Relaxed structures from a DFT study of an N vacancy near the interface of Si3N4 on the polar faces of GaN

They can include metastable forms and reference structures, such as a clean host or a free molecule. Learned potentials proposed many of the starting structures, and made any amorphous part.

A periodic cell (Ga75H21N145Si50, charge +2, net moment 1 μB), relaxed in HSE06:
291
Lattice="11.4786 0 0 -0.4415 11.4701 0 -0.2932 -0.2245 23.9293" pbc="T T T"
H 7.171 10.319 0.051
N 10.171 1.207 0.469
N 0.029 6.593 0.548
N 9.179 4.374 0.696
N 1.695 0.415 0.848
N 7 1.944 0.804
N 3.854 2.697 0.843
N 0.767 3.54 0.848
N 6.122 4.959 0.751
N 2.169 8.842 0.844
N 10.543 9.615 0.791
N 4.319 11.083 0.823
N 3.054 5.761 0.86
N 8.304 7.339 0.926
N 5.264 8.065 0.901
N 7.415 10.39 1.025
Ga 8.738 2.481 1.279
Ga 9.234 10.946 1.33
Ga 0.413 1.656 1.384
Ga 5.703 3.154 1.424
Ga 10.95 4.849 1.429
Ga 4.745 6.251 1.418
Ga 1.783 7.013 1.372
Ga 10.131 7.823 1.357
Ga 0.842 10.168 1.4
Ga 6.543 0.267 1.498
Ga 3.372 0.89 1.48
Ga 2.589 4.074 1.47
Ga 7.841 5.548 1.454
Ga 3.916 9.319 1.513
Ga 6.999 8.597 1.569
N 0.351 1.736 3.344
N 8.791 2.502 3.277
N 10.96 4.827 3.339
N 1.685 7.084 3.347
N 10.1 7.84 3.311
N 9.214 10.932 3.299
N 6.531 0.197 3.429
N 3.469 0.947 3.416
N 5.652 3.258 3.372
N 2.567 3.999 3.405
N 7.867 5.546 3.369
N 4.809 6.314 3.379
N 3.905 9.361 3.421
N 0.809 10.121 3.366
N 6.998 8.608 3.466
Ga 1.675 0.446 3.993
Ga 10.084 1.232 3.99
Ga 7.009 2 3.973
Ga 3.896 2.736 4.03
Ga 0.797 3.51 3.993
Ga 9.202 4.27 3.982
Ga 6.097 5.033 4.017
Ga 3.018 5.807 3.979
Ga -0.059 6.598 4.015
Ga 8.345 7.33 4.014
Ga 2.114 8.856 4.019
Ga 10.523 9.641 3.974
Ga 7.454 10.419 4.013
Ga 5.226 8.079 4.057
Ga 4.337 11.154 4.063
N 10.078 1.234 5.947
N 6.997 2.001 5.934
N 0.794 3.527 5.943
N 9.2 4.29 5.928
N 3.011 5.82 5.939
N 10.511 9.654 5.928
N 1.675 0.467 5.961
N 3.891 2.756 5.979
N 6.105 5.048 5.954
N -0.08 6.593 5.958
N 8.329 7.351 5.95
N 5.219 8.103 5.985
N 2.118 8.881 5.961
N 7.445 10.42 5.958
N 4.332 11.168 6.002
Ga 6.554 0.219 6.581
Ga 3.436 0.976 6.603
Ga 0.362 1.751 6.596
Ga 8.755 2.511 6.573
Ga 5.666 3.265 6.575
Ga 2.559 4.044 6.578
Ga 10.963 4.803 6.582
Ga 7.871 5.568 6.563
Ga 4.773 6.313 6.59
Ga 1.697 7.095 6.585
Ga 10.084 7.886 6.59
Ga 6.994 8.631 6.571
Ga 3.883 9.373 6.594
Ga 0.792 10.153 6.595
Ga 9.204 10.923 6.599
N 6.54 0.219 8.544
N 8.746 2.531 8.522
N 5.658 3.274 8.527
N 2.553 4.056 8.536
N 10.967 4.816 8.535
N 7.861 5.593 8.502
N 4.773 6.315 8.535
N 1.694 7.109 8.528
N 10.077 7.922 8.539
N 6.982 8.647 8.514
N 3.878 9.368 8.53
N 3.431 0.987 8.574
N 0.362 1.768 8.565
N 0.789 10.159 8.561
N 9.197 10.938 8.56
Ga 6.985 2.011 9.144
Ga 3.883 2.801 9.138
Ga 9.182 4.331 9.125
Ga -0.083 6.628 9.118
Ga 8.31 7.378 9.131
Ga 5.222 8.104 9.136
Ga 4.321 11.141 9.116
Ga 1.652 0.462 9.189
Ga 10.066 1.261 9.165
Ga 0.811 3.551 9.216
Ga 6.111 5.057 9.15
Ga 3.003 5.835 9.181
Ga 2.119 8.883 9.196
Ga 7.429 10.413 9.164
Ga 10.518 9.691 9.251
N -0.108 6.671 11.037
N 10.048 1.292 11.109
N 6.985 2.007 11.11
N 3.875 2.803 11.113
N 9.166 4.378 11.057
N 6.113 5.03 11.109
N 2.999 5.846 11.131
N 8.307 7.411 11.057
N 5.237 8.086 11.066
N 2.121 8.877 11.144
N 7.407 10.428 11.143
N 4.28 11.112 11.076
N 1.66 0.463 11.185
N 0.811 3.578 11.222
N 10.512 9.767 11.28
Ga 3.443 0.984 11.487
Ga 6.477 0.21 11.637
Ga 10.927 4.91 11.637
Ga 8.757 2.602 11.683
Ga 5.659 3.258 11.696
Ga 7.841 5.659 11.737
Ga 4.78 6.312 11.734
Ga 1.636 7.083 11.749
Ga 10.052 7.93 11.742
Ga 6.968 8.627 11.726
Ga 0.328 1.766 11.809
Ga 3.912 9.299 11.784
Ga 9.114 11.042 11.799
Ga 2.587 4.108 11.881
Ga 0.87 10.139 11.924
H 3.672 1.272 13.272
H 0.239 1.554 13.36
N 6.108 0.23 13.502
N 8.919 2.969 13.556
N 10.748 5.229 13.577
N 5.086 6.123 13.636
N 6.926 8.373 13.648
N 3.975 8.636 13.629
N 8.049 5.809 13.67
N 1.322 7.147 13.668
N 9.933 7.857 13.652
N 9.004 0.069 13.842
N 5.476 3.056 13.796
N 2.993 4.321 13.763
N 1.442 9.864 13.841
H -0.046 4.577 13.978
Si 4.923 1.288 14.138
H 6.458 3.081 14.087
Si 9.123 4.601 14.093
Si -0.272 6.867 14.247
Si 8.333 7.462 14.185
Si 5.37 7.725 14.185
Si 2.368 8.411 14.204
Si 4.613 4.657 14.3
H 0.496 2.689 14.421
H 9.218 10.957 14.401
Si 6.928 11.316 14.536
Si 8.966 1.735 14.705
N 0.594 3.445 15.105
Si 2.195 3.973 15.205
Si 0.789 10.458 15.234
N 1.394 0.673 15.531
N 7.485 1.389 15.488
N 4.323 0.447 15.563
H 4.08 10.92 15.573
N 3.291 2.673 15.746
N 10.576 10.543 15.727
N 9.251 4.312 15.755
N 10.193 1.842 15.904
N 5.62 7.837 15.928
N 8.413 7.915 15.908
N -0.391 6.791 16.024
N 6.743 10.467 16.022
Si 10.684 3.47 16.149
N 4.791 4.687 16.055
Si 2.847 1.139 16.209
Si -0.158 0.699 16.323
H 9.1 5.085 16.389
N 2.047 5.295 16.407
Si 7.001 8.773 16.441
Si 6.894 0.571 16.836
Si 4.528 3.154 16.821
Si 9.769 7.558 16.916
N 1.19 9.731 16.875
Si 4.49 7.955 17.145
Si 3.565 5.267 17.192
Si 0.543 5.763 17.151
Si -0.445 10.086 17.323
N 5.748 1.996 17.514
N 3.88 9.412 17.478
N -0.33 4.192 17.601
H 6.52 2.661 17.678
H 6.84 6.023 17.832
N 2.57 1.275 17.886
N -0.128 0.215 18.039
N 10.242 8.848 18.039
Si 2.344 9.254 17.953
N 3.626 3.834 18.133
N 9.424 6.367 18.089
N 4.11 6.591 18.097
N 7.015 8.851 18.174
H 1.952 0.582 18.287
N 7.243 0.342 18.481
N 0.648 6.745 18.603
Si 7.954 5.946 18.793
Si 2.757 2.614 18.925
Si 10.113 3.848 19.024
Si 7.473 10.337 19.029
H 8.721 2.106 19.135
N 9.732 2.168 19.12
Si 5.89 1.179 19.317
N 8.382 4.377 19.339
Si 10.599 6.46 19.367
Si 10.419 0.632 19.481
N 2.005 8.826 19.565
N 9.065 10.606 19.635
Si 6.528 8.101 19.732
Si 10.161 9.232 19.767
Si 4.288 6.229 19.864
N 4.003 2.111 19.997
N 1.446 2.969 19.999
Si 1.579 7.193 20.044
N 4.588 11.253 19.985
N 10.993 4.922 20.054
N 5.434 4.865 20.161
N 7.522 6.824 20.233
N 6.439 2.488 20.323
N 2.591 5.806 20.282
N 4.904 7.889 20.265
N 9.943 7.681 20.36
N 6.69 9.691 20.399
N 2.166 0.261 20.537
Si 7.141 4.05 20.465
Si 1.167 4.586 20.632
Si 4.918 3.315 20.739
Si 3.814 0.606 20.831
N -0.048 9.831 20.832
Si 1.682 10.029 20.805
Si 4.819 9.656 20.892
Si 1.172 1.555 21.096
N 11.036 0.905 21.18
H -0.432 10.672 21.278
Si 8.723 7.291 21.497
N 0.721 7.287 21.623
H 0.19 8.158 21.596
N 3.17 9.864 21.773
Si 7.315 10.022 21.994
N 8.401 0.219 22.199
N 7.361 4.277 22.185
N 0.789 4.762 22.325
N 4.503 3.589 22.373
N 9.56 5.942 22.363
N 8.24 8.657 22.352
N 4.126 0.908 22.479
N 10.128 2.984 22.54
H 5.462 6.072 22.535
N 5.564 10.087 22.463
H 7.622 0.728 22.634
Si 9.831 1.215 22.562
N 1.703 2.255 22.566
Si -0.161 6.159 22.683
Si 8.974 4.338 22.865
Si 5.771 4.686 22.943
Si 4.099 10.81 23.03
Si 3.444 2.363 23.066
Si 0.389 3.3 23.066
H 10.186 9.374 23.702
H 7.96 7.292 23.849
H 5.007 7.9 23.815
H 1.94 8.616 23.756

A periodic cell (Ga75H21N145Si50, charge +2, net moment 1 μB), relaxed in HSE06:
291
Lattice="11.4786 0 0 -0.4415 11.4701 0 -0.2932 -0.2245 23.9293" pbc="T T T"
H 7.205 10.313 0.03
N 10.16 1.214 0.441
N 0.021 6.604 0.551
N 9.177 4.388 0.694
N 1.688 0.42 0.841
N 6.989 1.954 0.794
N 3.833 2.704 0.85
N 0.755 3.549 0.844
N 6.116 4.967 0.762
N 2.164 8.849 0.843
N 10.538 9.622 0.785
N 4.31 11.092 0.818
N 3.047 5.768 0.858
N 8.298 7.346 0.92
N 5.257 8.071 0.899
N 7.414 10.395 1.011
Ga 8.729 2.487 1.27
Ga 9.231 10.955 1.324
Ga 0.403 1.661 1.373
Ga 5.692 3.158 1.425
Ga 10.944 4.856 1.435
Ga 4.737 6.258 1.425
Ga 1.779 7.021 1.376
Ga 10.125 7.832 1.36
Ga 0.838 10.174 1.402
Ga 6.541 0.272 1.485
Ga 3.361 0.895 1.486
Ga 2.577 4.084 1.477
Ga 7.836 5.555 1.461
Ga 3.911 9.326 1.512
Ga 6.993 8.605 1.563
N 0.349 1.739 3.336
N 8.789 2.505 3.268
N 10.959 4.83 3.342
N 1.683 7.087 3.348
N 10.098 7.844 3.309
N 9.214 10.937 3.291
N 6.531 0.2 3.417
N 3.466 0.949 3.417
N 5.649 3.259 3.371
N 2.563 4.003 3.408
N 7.866 5.548 3.372
N 4.806 6.316 3.382
N 3.904 9.365 3.419
N 0.807 10.124 3.364
N 6.997 8.612 3.459
Ga 1.672 0.45 3.996
Ga 10.083 1.236 3.988
Ga 7.008 2 3.972
Ga 3.894 2.739 4.033
Ga 0.795 3.51 3.998
Ga 9.201 4.271 3.984
Ga 6.095 5.033 4.021
Ga 3.016 5.809 3.987
Ga -0.06 6.602 4.018
Ga 8.343 7.333 4.016
Ga 2.114 8.86 4.021
Ga 10.522 9.645 3.974
Ga 7.453 10.424 4.01
Ga 5.225 8.082 4.058
Ga 4.338 11.158 4.062
N 10.082 1.234 5.943
N 7 1.999 5.932
N 0.799 3.525 5.945
N 9.203 4.286 5.927
N 3.014 5.816 5.942
N 8.331 7.349 5.948
N 10.514 9.654 5.926
N 1.679 0.468 5.96
N 3.894 2.754 5.978
N 6.108 5.044 5.956
N -0.078 6.592 5.958
N 5.222 8.103 5.983
N 2.121 8.881 5.961
N 7.448 10.42 5.954
N 4.337 11.169 5.999
Ga 6.558 0.217 6.588
Ga 3.441 0.975 6.609
Ga 0.365 1.749 6.603
Ga 8.758 2.507 6.576
Ga 5.667 3.26 6.582
Ga 2.565 4.039 6.587
Ga 10.966 4.799 6.584
Ga 7.875 5.564 6.565
Ga 4.777 6.311 6.592
Ga 1.7 7.093 6.585
Ga 10.086 7.885 6.591
Ga 6.998 8.631 6.571
Ga 3.888 9.374 6.595
Ga 0.795 10.154 6.598
Ga 9.208 10.923 6.599
N 6.548 0.212 8.55
N 8.754 2.521 8.524
N 5.661 3.263 8.532
N 2.566 4.044 8.546
N 10.975 4.807 8.535
N 7.87 5.585 8.502
N 4.781 6.31 8.534
N 1.701 7.102 8.523
N 10.083 7.918 8.537
N 6.992 8.643 8.51
N 3.888 9.367 8.529
N 3.442 0.983 8.576
N 0.372 1.762 8.57
N 0.797 10.16 8.562
N 9.206 10.936 8.557
Ga 9.19 4.319 9.128
Ga 6.118 5.047 9.149
Ga -0.078 6.621 9.114
Ga 8.315 7.371 9.132
Ga 5.232 8.101 9.134
Ga 4.327 11.139 9.129
Ga 1.668 0.462 9.2
Ga 10.076 1.255 9.175
Ga 6.993 2.004 9.155
Ga 3.892 2.788 9.166
Ga 0.822 3.545 9.224
Ga 3.011 5.827 9.181
Ga 2.127 8.877 9.188
Ga 10.524 9.688 9.249
Ga 7.442 10.407 9.169
N -0.103 6.659 11.03
N 10.07 1.283 11.12
N 6.998 1.996 11.116
N 9.178 4.357 11.06
N 6.122 5.015 11.099
N 3.008 5.836 11.128
N 8.313 7.397 11.058
N 5.251 8.081 11.059
N 2.13 8.868 11.126
N 7.432 10.414 11.144
N 4.291 11.106 11.091
N 1.681 0.464 11.195
N 3.889 2.783 11.156
N 0.827 3.572 11.229
N 10.521 9.757 11.272
Ga 3.464 0.969 11.549
Ga 6.5 0.193 11.644
Ga 10.937 4.899 11.635
Ga 8.769 2.582 11.701
Ga 5.679 3.25 11.727
Ga 7.849 5.638 11.726
Ga 4.793 6.304 11.72
Ga 1.645 7.078 11.736
Ga 10.061 7.921 11.73
Ga 6.977 8.618 11.732
Ga 0.347 1.763 11.824
Ga 3.919 9.288 11.781
Ga 9.133 11.035 11.82
Ga 2.6 4.105 11.901
Ga 0.879 10.133 11.901
H 0.29 1.567 13.381
N 6.197 0.172 13.495
H 3.804 1.181 13.467
N 8.932 2.94 13.574
N 10.759 5.21 13.577
N 5.107 6.109 13.607
N 1.316 7.147 13.646
N 9.93 7.832 13.639
N 3.967 8.606 13.604
N 8.057 5.766 13.658
N 6.927 8.336 13.658
N 5.543 3.087 13.821
N 3.011 4.324 13.781
N 1.465 9.878 13.784
N 9.069 0.062 13.865
H -0.024 4.569 13.975
H 6.529 3.175 14.086
Si 9.138 4.569 14.091
Si 5.129 1.275 14.242
Si -0.266 6.854 14.229
Si 8.335 7.411 14.154
Si 5.342 7.702 14.177
Si 2.358 8.417 14.189
Si 4.633 4.667 14.308
H 0.552 2.728 14.433
H 9.314 10.98 14.418
Si 7.009 11.26 14.553
Si 8.959 1.718 14.751
N 0.635 3.467 15.138
Si 2.231 4.015 15.242
Si 0.891 10.466 15.209
N 7.448 1.355 15.475
N 1.614 0.642 15.586
N 10.68 10.609 15.661
N 4.745 0.598 15.841
N 3.332 2.757 15.816
N 9.261 4.291 15.76
N 10.264 1.836 15.891
N 5.59 7.821 15.901
N 8.422 7.851 15.887
N -0.386 6.782 16.011
N 6.798 10.402 15.994
N 4.795 4.812 16.068
Si 10.709 3.472 16.152
Si -0.015 0.742 16.291
Si 3.079 1.179 16.268
Si 7.008 8.741 16.264
H 9.101 5.069 16.383
N 2.068 5.382 16.413
H 3.98 9.966 16.638
Si 6.447 0.648 16.685
Si 4.557 3.306 16.873
Si 9.773 7.532 16.884
N 1.192 9.678 16.863
Si 0.552 5.784 17.147
Si 3.588 5.41 17.203
Si -0.448 10.102 17.262
Si 4.951 8.046 17.431
N 3.856 9.347 17.443
N 5.776 2.241 17.576
N -0.315 4.218 17.601
H 6.586 2.838 17.766
H 6.841 5.965 17.808
N 2.662 1.325 17.918
Si 2.293 9.141 17.938
N -0.089 0.218 18.008
N 10.196 8.868 17.957
N 9.416 6.371 18.085
N 6.625 8.713 18.092
N 3.605 3.972 18.173
N 4.191 6.685 18.178
N 6.968 0.304 18.326
H 2.074 0.608 18.319
N 0.644 6.784 18.602
Si 7.945 5.935 18.78
H 8.711 2.128 18.917
Si 2.778 2.697 18.924
Si 7.283 10.369 18.892
N 9.715 2.183 19.041
Si 10.114 3.866 19.008
Si 5.808 1.239 19.302
Si 10.373 0.636 19.388
N 8.38 4.38 19.35
Si 10.591 6.48 19.36
N 8.939 10.622 19.465
N 2.058 8.811 19.571
Si 10.083 9.258 19.674
Si 6.476 8.078 19.823
Si 4.279 6.216 19.912
N 4.018 2.145 19.997
N 1.446 2.995 19.995
N 10.988 4.943 20.048
N 4.525 11.271 19.996
Si 1.569 7.199 20.065
N 5.442 4.87 20.205
N 7.518 6.831 20.218
N 2.574 5.817 20.304
N 9.916 7.716 20.324
N 6.655 9.709 20.334
N 6.443 2.478 20.37
N 4.869 7.891 20.362
N 2.134 0.284 20.533
Si 7.149 4.036 20.484
Si 1.155 4.601 20.639
N -0.091 9.867 20.696
Si 3.773 0.64 20.836
Si 4.932 3.322 20.784
Si 1.652 10.05 20.773
Si 4.749 9.682 20.901
N 10.982 0.918 21.114
Si 1.129 1.574 21.066
H -0.465 10.712 21.15
Si 8.718 7.319 21.482
N 0.687 7.319 21.619
H 0.133 8.174 21.561
N 3.117 9.876 21.786
Si 7.279 10.064 21.94
N 8.373 0.245 22.16
N 7.356 4.295 22.198
N 0.772 4.784 22.329
N 8.196 8.692 22.297
N 4.482 3.605 22.401
N 9.549 5.974 22.356
N 5.538 10.123 22.432
N 4.09 0.928 22.482
Si 9.806 1.231 22.528
N 10.114 3.002 22.523
H 7.588 0.761 22.575
N 1.665 2.263 22.55
H 5.455 6.088 22.555
Si -0.175 6.18 22.691
Si 8.967 4.359 22.867
Si 5.762 4.701 22.958
Si 4.069 10.83 23.028
Si 3.409 2.378 23.076
Si 0.368 3.315 23.064
H 10.19 9.386 23.696
H 7.951 7.279 23.843
H 4.995 7.899 23.812
H 1.936 8.626 23.755

A periodic cell (Ga75H21N145Si50, charge +1), relaxed in HSE06:
291
Lattice="11.4786 0 0 -0.4415 11.4701 0 -0.2932 -0.2245 23.9293" pbc="T T T"
H 7.202 10.337 0.036
N 10.187 1.212 0.471
N 0.016 6.604 0.553
N 9.181 4.388 0.663
N 7.003 1.962 0.829
N 6.147 4.99 0.754
N 2.173 8.846 0.843
N 10.548 9.625 0.798
N 4.344 11.068 0.817
N 1.704 0.419 0.885
N 3.842 2.701 0.876
N 0.757 3.537 0.87
N 3.056 5.765 0.882
N 8.311 7.355 0.928
N 5.269 8.071 0.895
N 7.426 10.401 1.018
Ga 8.752 2.491 1.247
Ga 9.24 10.963 1.323
Ga 0.414 1.658 1.393
Ga 5.701 3.179 1.405
Ga 10.942 4.858 1.416
Ga 7.857 5.56 1.449
Ga 4.756 6.255 1.409
Ga 1.777 7.017 1.36
Ga 10.134 7.835 1.355
Ga 0.847 10.17 1.399
Ga 6.553 0.275 1.484
Ga 3.394 0.886 1.473
Ga 2.579 4.075 1.474
Ga 3.923 9.322 1.506
Ga 7.004 8.612 1.556
N 8.797 2.522 3.271
N 10.959 4.842 3.337
N 10.101 7.856 3.318
N 9.216 10.948 3.303
N 6.537 0.212 3.427
N 3.48 0.958 3.421
N 0.353 1.751 3.358
N 5.656 3.281 3.37
N 2.564 4.015 3.415
N 7.874 5.562 3.376
N 4.814 6.329 3.384
N 1.687 7.098 3.351
N 3.909 9.371 3.423
N 0.812 10.129 3.374
N 6.999 8.623 3.463
Ga 1.681 0.462 3.978
Ga 10.082 1.252 3.985
Ga 7.013 2.021 3.954
Ga 3.902 2.755 4.019
Ga 0.797 3.528 3.995
Ga 9.206 4.283 3.981
Ga 6.101 5.048 4.018
Ga 3.023 5.819 3.973
Ga -0.058 6.61 4.007
Ga 8.346 7.346 4.012
Ga 2.12 8.868 4.018
Ga 10.524 9.658 3.97
Ga 7.455 10.435 4.005
Ga 5.229 8.092 4.058
Ga 4.346 11.166 4.056
N 10.072 1.261 5.947
N 6.997 2.027 5.931
N 9.203 4.31 5.937
N 3.018 5.836 5.944
N 10.51 9.677 5.93
N 1.673 0.495 5.95
N 3.895 2.788 5.971
N 0.797 3.554 5.952
N 6.105 5.069 5.968
N -0.077 6.609 5.956
N 8.33 7.372 5.96
N 5.22 8.122 5.999
N 2.125 8.9 5.971
N 7.44 10.438 5.959
N 4.337 11.188 6
Ga 6.556 0.248 6.577
Ga 3.438 1.01 6.578
Ga 0.357 1.776 6.59
Ga 8.749 2.532 6.581
Ga 5.663 3.281 6.586
Ga 2.565 4.062 6.592
Ga 10.964 4.823 6.59
Ga 7.873 5.584 6.562
Ga 4.771 6.331 6.602
Ga 1.701 7.105 6.571
Ga 10.093 7.903 6.581
Ga 6.995 8.654 6.574
Ga 3.891 9.402 6.598
Ga 0.795 10.185 6.579
Ga 9.198 10.952 6.586
N 6.54 0.256 8.542
N 3.433 1.039 8.525
N 8.737 2.558 8.542
N 5.65 3.292 8.547
N 7.861 5.612 8.509
N 1.7 7.118 8.515
N 10.094 7.939 8.534
N 6.982 8.671 8.533
N 0.791 10.201 8.547
N 9.179 10.976 8.545
N 0.349 1.802 8.557
N 2.557 4.08 8.563
N 10.965 4.842 8.553
N 4.769 6.34 8.568
N 3.889 9.411 8.556
Ga 9.183 4.351 9.136
Ga -0.063 6.646 9.134
Ga 8.326 7.398 9.107
Ga 5.226 8.126 9.139
Ga 2.101 8.896 9.131
Ga 4.306 11.232 9.106
Ga 1.683 0.526 9.173
Ga 10.063 1.29 9.177
Ga 6.978 2.036 9.181
Ga 3.876 2.81 9.2
Ga 0.811 3.571 9.23
Ga 6.111 5.066 9.155
Ga 2.992 5.853 9.218
Ga 10.502 9.733 9.201
Ga 7.419 10.455 9.171
N 8.34 7.428 11.034
N 1.679 0.551 11.106
N 10.03 1.326 11.131
N 9.167 4.409 11.089
N 6.125 5.054 11.12
N -0.052 6.69 11.065
N 5.212 8.128 11.139
N 2.111 8.89 11.091
N 7.39 10.461 11.146
N 4.256 11.219 11.053
N 6.974 2.028 11.159
N 3.869 2.833 11.16
N 0.8 3.605 11.241
N 2.981 5.881 11.186
N 10.478 9.806 11.199
Ga 3.874 9.423 11.481
Ga 6.447 0.231 11.715
Ga 8.742 2.628 11.732
Ga 10.937 4.933 11.662
Ga 7.853 5.695 11.679
Ga 4.763 6.321 11.743
Ga 10.11 7.968 11.673
Ga 6.994 8.66 11.707
Ga 0.839 10.238 11.736
Ga 3.416 1.036 11.825
Ga 0.336 1.778 11.803
Ga 5.635 3.266 11.758
Ga 9.094 11.072 11.819
Ga 2.579 4.112 11.93
Ga 1.667 7.153 11.859
H 3.582 1.119 13.401
H 0.257 1.521 13.354
N 6.08 0.045 13.545
N 1.328 10.113 13.531
N 8.854 3.027 13.607
N 10.678 5.257 13.598
N 5.104 5.977 13.592
N 10.129 7.909 13.584
N 7.133 8.296 13.557
N 2.936 4.282 13.818
N 7.964 5.952 13.828
N 1.349 7.276 13.797
N 9.007 0.046 13.905
N 5.546 3.073 13.91
H -0.168 4.55 14.032
H 6.524 3.315 14.103
Si 9.058 4.638 14.175
Si 6.345 6.879 14.244
Si 8.607 7.674 14.17
Si -0.215 6.837 14.303
Si 4.539 4.557 14.37
H 3.92 9.836 14.385
H 0.48 2.694 14.463
Si 1.889 8.755 14.484
N 3.636 8.857 14.465
H 9.313 11.03 14.466
Si 5.627 1.325 14.642
Si 6.951 11.181 14.591
Si 8.833 1.735 14.749
Si 0.715 10.761 14.916
N 0.536 3.475 15.118
N 7.267 1.356 15.319
Si 2.163 3.966 15.312
N 1.53 0.793 15.607
N 10.583 10.731 15.589
N 9.184 4.336 15.816
N 5.941 7.492 15.796
N 4.659 0.453 15.927
N 10.124 1.841 15.94
N 8.596 7.997 15.859
Si 4.315 8.139 15.9
N 6.553 10.135 15.858
N 3.309 2.8 15.955
N -0.408 6.695 16.029
N 1.222 9.431 15.994
N 4.693 4.896 16.091
Si 10.626 3.465 16.171
Si 3.048 1.188 16.334
Si -0.104 0.762 16.371
N 1.999 5.353 16.379
Si 7.089 8.598 16.432
H 9.078 5.098 16.475
Si 3.537 6.121 16.66
Si 9.846 7.527 16.929
Si 5.272 10.776 16.893
Si -0.14 9.945 16.98
H 6.31 2.155 17.056
Si 4.41 3.49 17.092
Si 0.534 5.719 17.194
N 4.334 9.269 17.288
N -0.368 4.178 17.613
N 5.602 2.42 17.744
H 6.77 6.026 17.86
N 10.493 8.831 17.868
N 0.096 0.108 17.968
N 2.668 1.26 17.993
N 6.842 0.078 18.129
N 9.363 6.381 18.094
N 7.225 8.821 18.127
H 2.039 0.536 18.32
N 3.868 6.608 18.299
N 3.395 3.966 18.378
H 8.886 1.942 18.572
N 0.595 6.67 18.645
Si 3.816 8.309 18.713
Si 7.886 5.944 18.817
Si 7.492 10.404 18.849
N 9.781 2.087 19.032
Si 2.648 2.596 19.048
Si 10.055 3.801 19.02
Si 5.921 1.257 19.095
N 8.319 4.34 19.294
Si 10.551 0.58 19.391
Si 3.871 5.257 19.413
Si 10.548 6.429 19.386
N 9.122 10.631 19.404
Si 10.234 9.236 19.546
N 2.305 8.603 19.567
Si 6.598 8.232 19.656
N 5.005 -0.042 19.916
N 1.21 2.854 19.996
Si 1.608 7.059 20.044
N 4.934 8.399 19.966
N 5.38 4.648 20.135
N 10.852 4.875 20.087
N 7.439 6.871 20.247
N 3.747 2.219 20.279
N 2.397 5.531 20.329
N 9.891 7.738 20.27
N 6.836 9.845 20.334
N 6.456 2.312 20.394
Si 7.087 3.925 20.395
N 2.168 0.199 20.567
N 0.083 9.754 20.559
Si 1.829 9.935 20.639
Si 0.997 4.471 20.651
Si 4.975 9.94 20.803
Si 3.782 0.622 20.881
Si 4.958 3.14 20.882
Si 1.161 1.474 21.125
H -0.292 10.543 21.098
N 11.039 0.815 21.175
Si 8.702 7.354 21.453
H 0.184 8.131 21.503
N 0.679 7.242 21.59
N 3.286 9.948 21.7
Si 7.397 10.093 21.947
N 7.355 4.242 22.128
N 8.447 0.262 22.175
N 9.519 5.984 22.347
N 0.693 4.738 22.353
N 8.267 8.708 22.353
N 5.66 10.213 22.419
H 7.627 0.799 22.465
N 4.132 0.916 22.535
Si 9.858 1.206 22.52
N 10.119 2.962 22.528
N 4.576 3.555 22.49
H 5.488 6.074 22.496
N 1.687 2.242 22.586
Si -0.204 6.161 22.673
Si 8.96 4.344 22.811
Si 5.804 4.699 22.932
Si 4.149 10.823 23.009
Si 3.437 2.366 23.089
Si 0.365 3.273 23.086
H 10.18 9.379 23.709
H 7.981 7.298 23.848
H 5.008 7.895 23.807
H 1.938 8.627 23.754
